Calculated properties

1. Ge₁₆As₉P₇Se₆₈ glass: r2SCAN+rVV10 (remark: a learned potential made the glass; this method failed its lab check; its conductivities tend to be low) Allen–Feldman thermal conductivity κ_AF at T = 100 K 0.128 W/m·K, Allen–Feldman thermal conductivity κ_AF at T = 150 K 0.136 W/m·K, Allen–Feldman thermal conductivity κ_AF at T = 200 K 0.139 W/m·K, Allen–Feldman thermal conductivity κ_AF at T = 250 K 0.141 W/m·K, Allen–Feldman thermal conductivity κ_AF at T = 400 K 0.143 W/m·K, Allen–Feldman thermal conductivity κ_AF at T = 500 K 0.144 W/m·K